DFT results

According to r²SCAN, Zr8C3N2 (space group C2/m) has a surface energy for the energetically favored orientation and termination of 1.76 J/m^2.

At the r²SCAN+rVV10 level, Sc3B4 (space group R-3m) shows a surface energy for the energetically favored orientation and termination of 1.38 J/m^2 and a work function of the most stable termination of the lowest-energy surface of 4.16 eV.

At the r²SCAN+rVV10 level, Fe5Ga3 (space group Cmmm) shows a surface energy for the energetically favored orientation and termination of 1.35 J/m^2.

According to r²SCAN, Hf5N2 (space group C2/c) has a surface energy for the energetically favored orientation and termination of 1.99 J/m^2 and a work function of the most stable termination of the lowest-energy surface of 4.09 eV.